Task: estimate the SCAN+rVV10 result for SrNi2Si (R-3m, no. 166).
Answer: ΔHf -0.49 eV atom⁻¹

Task: estimate the HSE06 result for MnSiO3 (R-3, no. 148).
Answer: ΔHf -2.44 eV atom⁻¹
As measured, MnSiO3 (P-1) has a formation enthalpy of -301.3 kcal/mol (291 K, crystalline).

Q: What does PET-MAD-S 1.6 (machine-learned potential) give for Rb2GeF2Cl4 (C2/m, no. 12)?
A: The ΔHf is -2.07 eV atom⁻¹.

Q: What does MS-B86bl give for Ag2HgSiSTe3 (Cm, no. 8)?
A: The ΔHf is -0.15 eV atom⁻¹.